| Formula | Symmetry | Functional | Result | expt. |
|---|---|---|---|---|
| hexagonal Na3P | P63/mmc | GGA-PBEsol | density 1.800 g/cm³; mean distance to the nearest neighbour 2.869 Å; lattice constant a 4.926 Å; lattice constant c 8.774 Å; mean distance from the Na site to its first shell of neighbours 3.134 Å | density 1.74 g/cm³ (hexagonal, calculated density), a = 4.99, c = 8.82 Å (DO18) |
| fluorite CdF2 | - | GGA-PBEsol | density 6.358 g/cm³; mean distance to the nearest neighbour 2.337 Å; lattice constant a 5.396 Å; mean distance from the Cd site to its 8 nearest neighbours 2.337 Å | density 6.3 g/cm³ (298 K), a = 5.388 Å (cubic) |
| PbMg8Si3 | Pm-3m | GGA-PBEsol | density 3.011 g/cm³; mean distance to the nearest neighbour 2.777 Å; lattice constant a 6.447 Å; mean distance from Pb to its 8 nearest neighbours 2.861 Å; mean distance from Si to its 8 nearest neighbours 2.769 Å | - |
| SiSe2 | P3221 | GGA-PBEsol | density 4.175 g/cm³; mean distance to the nearest neighbour 2.302 Å; lattice constant a 5.970 Å; lattice constant c 7.192 Å; mean distance from the Se site to its 2 nearest neighbours 2.304 Å | SiSe2 (phase not stated): density 3.665 g/cm³ |